Calculations on an O atom (bonded to 1 In and 2 Ga; 3.23 Å from the defect) at an O vacancy (charge +2; the missing O was bonded to 3 In; nearest metals In at 2.4 Å, In at 2.6 Å, In at 2.8 Å, In at 2.8 Å and Ga at 2.9 Å) in a-InGaO (In:Ga = 3:1) with HSE06 on r²SCAN geometries (remark: such values missed their lab check; a learned potential made the glass) yield a quadrupole coupling C_Q of ¹⁷O of 6.31 MHz.
With HSE06 on r²SCAN geometries, we obtain for an O atom (bonded to 2 Ga and 1 Zn; to 3 Ga and 1 Zn without the defect; 3.91 Å from the defect) at interstitial H (charge -1; as a hydroxyl; nearest metals Ga at 2.4 Å, Ga at 2.6 Å, Zn at 2.7 Å, Ga at 2.8 Å and Ga at 2.8 Å) in a-GaZnO (Ga:Zn = 1:1) (remark: such values missed their lab check; a learned potential made the glass; metals trap two of the electrons) a quadrupole coupling C_Q of ¹⁷O of 5.52 MHz.
With HSE06 on r²SCAN geometries, we obtain for an O atom (bonded to 3 In and 1 Ga at 1.89 to 2.23 Å) in a-InGaZnO (In:Ga:Zn = 2:3:1) (pristine, quenched model 3) (remark: such values missed their lab check; a learned potential made the glass) a quadrupole coupling C_Q of ¹⁷O of -2.64 MHz.
With LAK on r²SCAN geometries, we obtain for an O atom (bonded to 1 In and 2 Ga; to 2 In and 2 Ga without the defect; 2.67 Å from the defect) at an O vacancy (charge 0; the missing O was bonded to 3 In and 1 Ga; nearest metals In at 1.7 Å, Ga at 1.8 Å, In at 2.2 Å, In at 2.6 Å and Ga at 3.0 Å) in a-InGaO (In:Ga = 1:1) (remark: such values missed their lab check; a learned potential made the glass; the sign means little, as η is near 1) a quadrupole coupling C_Q of ¹⁷O of 3.71 MHz.
With LAK on r²SCAN geometries, we obtain for an O atom (bonded to 1 In and 2 Ga; 2.75 Å from the defect) at an O vacancy holding two H (charge +2; as one H on metal and a hydroxyl; the missing O was bonded to 2 Ga; nearest metals Ga at 1.8 Å, Ga at 2.0 Å, Ga at 2.7 Å, In at 3.3 Å and In at 3.5 Å) in amorphous In-Ga oxide (In:Ga = 1:2) (remark: such values missed their lab check; a learned potential made the glass) a quadrupole coupling C_Q of ¹⁷O of 4.98 MHz.
Calculations on an O atom (neighbours Ga at 1.82 Å (which has 4 O), Ga at 1.84 Å (3 O), Ga at 1.88 Å (5 O); 2.59 Å from the defect) at an O vacancy holding two H (charge 0; as two H on metals; the missing O was bonded to 3 Ga; nearest metals Ga at 1.7 Å, Ga at 1.9 Å, Ga at 2.3 Å, Ga at 3.3 Å and Ga at 3.4 Å) in a-GaZnO (Ga:Zn = 5:1) with LAK on r²SCAN geometries (remark: such values missed their lab check; a learned potential made the glass) yield a quadrupole coupling C_Q of ¹⁷O of 4.69 MHz and a field-gradient asymmetry η of 0.85.
With HSE06 on r²SCAN geometries, we obtain for an O atom (bonded to 2 Ga and 1 Zn at 1.82 to 1.93 Å) in a-GaZnO (Ga:Zn = 2:1) (pristine, quenched model 6) (remark: such values missed their lab check; a learned potential made the glass) a quadrupole coupling C_Q of ¹⁷O of 3.84 MHz.
Calculations on an O atom (bonded to 3 Ga; 2.84 Å from the defect) at an O vacancy holding one H (charge -1; as H on metal; the missing O was bonded to 3 Ga; nearest metals Ga at 1.6 Å, Ga at 1.9 Å, Ga at 2.1 Å, Ga at 3.2 Å and Ga at 3.4 Å) in amorphous Ga2O3 with LAK on r²SCAN geometries (remark: such values missed their lab check; a learned potential made the glass; metals trap two of the electrons) yield a quadrupole coupling C_Q of ¹⁷O of 5.41 MHz.
Calculations on an O atom (bonded to 1 In, 2 Ga and 1 Zn; 3.03 Å from the defect) at interstitial H (charge +1; as a hydroxyl; nearest metals Zn at 2.4 Å, Ga at 2.4 Å, In at 2.6 Å, In at 2.6 Å and In at 2.7 Å) in a-InGaZnO (In:Ga:Zn = 1:2:1) with r2SCAN meta-GGA (remark: such values missed their lab check; a learned potential made the glass) yield a quadrupole coupling C_Q of ¹⁷O of -2.72 MHz and a field-gradient asymmetry η of 0.89.
With r2SCAN meta-GGA, we obtain for an O atom (bonded to 2 In, 1 Ga and 1 Zn; 3.40 Å from the defect) at an O vacancy with one H 2.0 Å away (charge -1; as H on metal; the missing O was bonded to 1 In, 1 Ga and 1 Zn; the metals nearest to the vacant site are Zn at 1.6 Å, Ga at 1.7 Å, In at 2.3 Å, Zn at 3.4 Å and In at 3.4 Å) in a-InGaZnO (In:Ga:Zn = 5:1:6) (remark: such values missed their lab check; a learned potential made the glass; it may ionize in a larger cell; metals trap two of the electrons, and in HSE06 such forms are almost never as stable as charge +1) a quadrupole coupling C_Q of ¹⁷O of 2.27 MHz and a field-gradient asymmetry η of 0.12.
Calculations on an O atom (bonded to 3 Ga at 1.82 to 2.03 Å) in amorphous In-Ga-Zn oxide (In:Ga:Zn = 1:4:1) (defect-free, quenched sample 3) with r2SCAN meta-GGA (remark: such values missed their lab check; a learned potential made the glass) yield a quadrupole coupling C_Q of ¹⁷O of 3.69 MHz and a field-gradient asymmetry η of 0.84.
With HSE06 on r²SCAN geometries, we obtain for an O atom (bonded to 2 Ga and 1 Zn; 2.94 Å from the defect) at an O vacancy holding one H (charge +1; as H on metal; the missing O was bonded to 1 In, 1 Ga and 1 Zn; nearest metals Zn at 1.8 Å, In at 2.0 Å, Ga at 2.5 Å, Ga at 3.3 Å and In at 3.7 Å) in a-InGaZnO$_4$ model prepared by cooling at 3 K/ps (remark: such values missed their lab check; a learned potential made the glass) a quadrupole coupling C_Q of ¹⁷O of -4.90 MHz.